Simulation summary

1. HfF4 adsorbed on amorphous SiO2 with 4.1 F per nm², coverage 0.69 per nm², intact: RPBE-D3//r2SCAN+rVV10 (remark: not checked against measurements; one small patch, and a learned potential made the glass; the surface is metastable, as it has a lower form) adsorption energy E_ads (negative = exothermic) 0.00 eV
2. CH3C(CH2)CH3 adsorbed on the Ru(10-11) surface: RPBE//rev-vdW-DF2 (remark: the same calculation in rev-vdW-DF2 missed its lab check) E_ads (negative if bound) -0.35 eV, ΔE_form (ref. CH4(g) and H2(g)) 3.33 eV